Computed values

## fluorinated rutile GeO2(110) with terminal and bridging F coverages of 5.6 and 5.6 nm⁻², surface O atom (bonded to 3 Ge; 1.8 Å below the surface's top heavy atom; one of 12 alike)
r²SCAN+rVV10 results
shortest O–Ge bond: 1.86 Å
length of the longest oxygen–germanium bond: 1.91 Å